Calculated properties

compound  space group  case  theory  remark  principal component of A(¹⁷⁷Hf) with the smallest absolute value [MHz]  principal component of A(¹⁷⁷Hf) with the second-largest magnitude [MHz]  ¹⁷⁷Hf A-tensor eigenvalue of largest magnitude [MHz]
monoclinic HfO2  P21/c  B on Hf's site, charge +1, spin 1, about C1 symmetry, nucleus: Hf with 7 O at 2.02 to 2.34 Å, 4.03 Å from the atom with the most spin  hybrid DFT (HSE06)  a lower, rearranged state exists; the isotropic part lacks core polarization  -16.0  -17.1  -17.9